DFT results

| Formula | Space group | System | Functional | Remark | Result | measured |
|---|---|---|---|---|---|---|
| Fe6Ta6W | R-3m | - | DFT (r2SCAN) | - | average volume per atom 14.7 Å³/atom | - |
| La2O12W3 | C2/c | - | DFT (r2SCAN) | - | mass density 6.56 g cm⁻³; ΔE vs. competing phases -1 meV/atom; atomization energy per atom 6.74 eV atom⁻¹ | density = 6570 kg/m³ |
| Mn2O5Te | P-1 | - | r2SCAN+U+rVV10 | - | E_exf 37.8 meV Å⁻²; E_exf (no vdW term) 20.5 meV Å⁻² | - |
| B4Mn3Pt | Pmmm | - | DFT (r2SCAN) | - | formation enthalpy -0.41 eV atom⁻¹ | - |
| BeCuGaS4Zn | P2221 | P dopant on a S site (PS) | r2SCAN+rVV10, against HSE06's band edges | - | defect acceptor level above the valence band edge 1.18 eV; deepest defect level measured from the nearest band edge 1.18 eV; classical capture barrier height in the configuration coordinate diagram 4.30 eV | - |
| GeSr4Te2 | I-42d | - | hybrid DFT (HSE06) | - | calculated direct band gap 1.61 eV; calculated SOC-corrected band gap 1.47 eV | - |
| Br4Sb2Se | P1 | (101) facet | r2SCAN+rVV10 | - | surface energy γ 0.17 J m⁻² | - |
| F6Rb2Ti | P-3m1 | - | r2SCAN+U+rVV10 | - | mass density 3.96 g cm⁻³; ΔE vs. competing phases -62 meV/atom | density = 3.6 g/cm³ |
| In2PdPt | Fm-3m | - | DFT (r2SCAN) | - | mass density 12.56 g cm⁻³; atomization energy per atom 4.19 eV atom⁻¹; D(E_F) 0.31 per eV per atom | - |
| BiSeTh2 | R-3m | - | r2SCAN+rVV10 | - | average volume per atom 29.8 Å³/atom | - |
| half-Heusler ZrNiSn | F-43m | - | the study of doping limits (r2SCAN+rVV10, against HSE06's band edges) | - | VBM-referenced Fermi energy at the hole-doping limit -0.47 eV; n-type doping limit below the conduction band minimum -1.04 eV | - |
| InO6RuSr2 | R-3 | - | DFT (r2SCAN) | - | largest site-resolved magnetic moment 1.59 μ_B; magnetization 0.00 T; E(lowest non-FM order) − E(FM) -18 meV per magnetic atom | - |
| GeMg2N4Si | Pc | (010) facet | DFT (r2SCAN) | on (010), C next to Mg, H to Mg and N | dissociative adsorption barrier of gas-phase CH4 (r2SCAN) 0.29 eV; r2SCAN E_act for CH4_ads dissociation 0.52 eV; r2SCAN transition-state energy for CH4 dissociation 0.29 eV | - |
| C28CuHf32S8 | P3m1 | - | DFT (PBEsol) | - | magnetic moment 0.00 μB per atom | - |
| Ni2PdGe2 | P4/nmm | - | DFT (r2SCAN) | - | magnetic moment 0.00 μB per atom | - |
| CsCu6O8 | Cmmm | - | DFT (r2SCAN) | - | average volume per atom 14.7 Å³/atom | - |
| FGaO3Ti | P4/m | - | DFT (r2SCAN) | - | average volume per atom 12.8 Å³/atom | - |
| half-Heusler HfPtGe | F-43m | - | r2SCANh | - | formation enthalpy -1.15 eV atom⁻¹ | - |
| H6MgS14Sc8Se2 | C2 | (001) facet | DFT (r2SCAN) | - | ionization energy 6.38 eV | - |
| Er3GaGe2Ru2 | C2/m | - | DFT (r2SCAN) | - | shear modulus of elasticity 52 GPa; modulus of elasticity 136 GPa | - |
| Sc5N4 | R-3m | - | DFT (r2SCAN) | - | bulk modulus 154 GPa | - |
| Cd3BeTe4 | P-43m | - | r2SCAN+rVV10 | - | average volume per atom 31.2 Å³/atom | - |
| Hf3Os4Sn | Im-3m | - | DFT (r2SCAN) | - | mass density 17.39 g cm⁻³; ΔE vs. competing phases 34 meV/atom; atomization energy per atom 7.40 eV atom⁻¹; D(E_F) 0.05 per eV per atom | - |
| La2PbSb2SeTe2 | P4/nmm | - | DFT (PBEsol) | - | magnetic moment 0.00 μB per atom | - |